{"compound": "Bi2O4Sr", "space_group": "R-3m, rhombohedral", "experiment": "Bi2O4Sr (C2/m): density 7.392 g/cm³ (from XRD lattice parameters)", "method": "r2SCAN+U", "D_calc [g cm⁻³]": 6.88}
{"compound": "BaCaSiO4", "space_group": "Pnma", "method": "HSE", "calculated VBM–CBM gap [eV]": 6.08}
{"compound": "B3GaMo3", "space_group": "Cmcm, orthorhombic", "method": "r²SCAN", "D_calc [g cm⁻³]": 8.53, "signed distance to the hull of all other phases (positive above) [meV atom⁻¹]": 30, "cohesive energy [eV atom⁻¹]": 5.90, "Fermi-level density of states [per eV per atom]": 0.34}
{"compound": "C15Hf10Ta6", "space_group": "Im-3m, cubic", "method": "r²SCAN", "magnetization M [Bohr magnetons per atom]": 0.00}